Q: What does DFT (r2SCAN) give for a neutral La vacancy (next to 3 Pd) in La8PtPd5 (I-4) (28-atom cell, from the pure elements)?
A: The formation energy E_f is 1.83 eV.

Q: What does hybrid DFT (HSE06) give for the point defect Mo_Ta^× (next to 1 Mo, 3 Ta and 4 W) in Mo2W4Ta3 (#164) (36-atom cell, from the pure elements) (remark: doubtful: it includes the strain energy of another functional's geometry)?
A: The formation energy E_f is -0.12 eV.